{"compound": "PbSnO2", "system": "sheet, +2% uniaxial strain in its plane, at right angles to a shortest lattice vector", "method": "WC", "computed band-gap energy [eV]": 2.5}